Calculations on Hf5TiS6 (P-62m) (+2% biaxial strain in the (0001) plane, other dimensions held) with r²SCAN (remark: without LO-TO splitting) yield a highest zone-center phonon of 341 cm⁻¹.
Calculations on AlB2-type CrB2 (P6/mmm) (+2.25% shear strain between [1-100] and [11-20]) with HISS (remark: without LO-TO splitting) yield a highest zone-center phonon of 967 cm⁻¹.
With PET-OMAD-S (machine-learned potential), we obtain for Sc2Zn3Al (Cm, no. 8) (remark: without LO-TO splitting) a highest zone-center phonon of 328 cm⁻¹.
Calculations on CdSbO2I (P21/m, no. 11) with HSE (remark: without LO-TO splitting) yield a highest zone-center phonon of 576 cm⁻¹.